Fe_Ga with added H near the a-SiO2/a-InGaZnO4 interface, 2.6 Å into the amorphous InGaZnO4 from interface 1; TASK (remark: one site in one model; one charge is only metastable; the glass itself may hold the carrier; includes a wider rearrangement of the stack; not checked against measurements); transition level above valence band of amorphous InGaZnO4 (+3/+2): -0.10 eV; transition level above valence band of amorphous InGaZnO4 (+3/+1): -0.32 eV; transition level above valence band of amorphous InGaZnO4 (+2/+1): -0.54 eV
a-Al2O3/a-InGaZnO4 interface with a nearby aluminum vacancy, 1.8 Å into the amorphous Al2O3 from interface 1; DFT-r2SCAN (remark: one site in one model; one charge is only metastable; the glass itself may hold the carrier; includes a wider rearrangement of the stack; the same calculation in HSE06 missed its lab check); transition level above valence band of amorphous InGaZnO4 (-2/-3): -0.09 eV